Calculated properties

| crystal | system | theory | remark | adsorption energy relative to that on the clean surface (positive = destabilized) [eV] |
|---|---|---|---|---|
| MoCl5 on Mo(110) with 10.7 preadsorbed O atoms per nm² | A = 1.12 nm² | optB88-vdW//rev-vdW-DF2 | the same calculation in rev-vdW-DF2 missed its lab check on clean surfaces; the layer rearranges into a higher form than its reference, and a lower one may exist; it may split as it lands; an adsorbed state may be short-lived; the layer has a lower arrangement that the search missed | 3.46 |
| SiH2Cl2 adsorbed on Ni/Si-terminated NiSi(111) precovered with 0.6 iPr-dad per nm² | 1.54 nm² cell, iPr-dad: 1,4-diisopropyl-1,4-diazabutadiene | r2SCAN+rVV10//rev-vdW-DF2 | the same calculation in rev-vdW-DF2 missed its lab check on clean surfaces; the clean surface's cell may differ in width | -0.05 |
| NH3 on EtCp-precovered Ru(0001) (1.9 EtCp/nm²) | A = 1.59 nm² | RPBE//rev-vdW-DF2 | the same calculation in rev-vdW-DF2 missed its lab check on clean surfaces; the clean surface's cell may differ in width | 0.48 |
| AlH3(N(CH3)3) adsorbed on Ir(111) precovered with 11.6 Al per nm² | A = 1.03 nm² | rev-vdW-DF2 | this method missed its lab check on clean surfaces; the surface itself rearranges; an adsorbed state may be short-lived; it may split as it lands; the search may have missed a lower arrangement of the layer | 3.10 |